First-principles data

Within r2SCAN, RbSO4F (space group P-1) is found to have an energy above the convex hull of 287 meV atom⁻¹, a cohesive energy Ec of 3.69 eV/atom and a crystallographic density Dx of 3.08 g/cm³.